DFT results

ScY₂AlN₄ (Cmmm), constrained to the ScIn₂AlN₄ lattice by DFT-PBEsol → avg. NN distance r_NN 2.206 angstrom, average nearest-neighbor distance at the 6-coordinate Y site 2.243 angstrom